Simulation summary

InGaSSe (space group R3m) by HSE06+D3(BJ) -> calculated smallest direct gap 1.522 eV
Ga4AlP2Sb3 (space group R3m) by HSE06 (remark: doubtful) -> calculated smallest direct gap 0.201 eV
Sc5AlN6 (space group P2/m) by HSE06 -> calculated smallest direct gap 1.169 eV, m_h* (harmonic average over directions) 0.363 m₀
LiNa2SbSeS3 (space group Cm) by GW (G₀W₀@r²SCAN) -> calculated smallest direct gap 3.436 eV